hcp aluminium (P6_3/mmc), (10-11) face, 6.5 Å thick film by rev-vdW-DF2 => electron work function 4.27 eV [measured: Al (fcc, Fm-3m): work function 4.2 eV (photoelectric)]
tetragonal HgCuAgSiS4 (I-4), (100) face, 13.8 Å thick film by HSE06 hybrid DFT => electron work function 5.84 eV
orthorhombic WYN2 (Pnma), (001) face, 10.4 Å thick film by rev-vdW-DF2 => electron work function 4.53 eV
WNi4 (I4/m), (101) surface, 6.0 Å film by DFT (PBEsol) => electron work function 4.91 eV
Rh2ZnSn4 (R-3m), (10-11) surface, 11.1 Å film by DFT (PBEsol) => electron work function 4.40 eV
rhombohedral ordered LaP0.5As0.5 (R-3m), (11-20) face, 6.4 Å thick film by HSE06 hybrid DFT (remark: doubtful: this k-mesh is coarse for a metal) => electron work function 3.43 eV
tetragonal Ni3PdPtFe5 (P4mm), (110) face, 3.7 Å thick film by DFT (PBEsol) => electron work function 4.83 eV
monoclinic Zn2Ag6Au (C2/m), (110) face, 11.4 Å thick film by r²SCAN+SOC => electron work function 4.17 eV
YbNiGa (Pnma), (001) surface, 7.3 Å film by r2SCAN meta-GGA => electron work function 2.70 eV
Ga4TeSeS2, neutral Ga vacancy (next to 1 Ga, 2 S and 1 Te) in a sheet, 32-atom cell by r2SCAN meta-GGA => electron work function 5.72 eV
hexagonal Cu3Mg3Ca (P6_3/m), (0001) face, 4.2 Å thick film by HSE06 hybrid DFT => electron work function 2.82 eV
CoCuAl3 (R3m), (11-20) surface, 4.1 Å film by HSE06 hybrid DFT => electron work function 4.31 eV